Simulation summary

Task: estimate the r2SCAN+rVV10 result for CsPt2S3 (space group R-3m).
Answer: shear modulus 18.2 GPa, Young's modulus E 47.4 GPa, Poisson's ratio ν 0.30, ρ 6.80 g/cm^3, hydrostatic bulk modulus 35.4 GPa and A^U 2.0

Task: estimate the r2SCAN meta-GGA result for tetragonal Ba2Pt3AgGe4 (space group P-4m2).
Answer: shear modulus 35.8 GPa, Young's modulus E 95.3 GPa, Poisson's ratio ν 0.33, ρ 9.83 g/cm^3, hydrostatic bulk modulus 93.0 GPa and A^U 0.51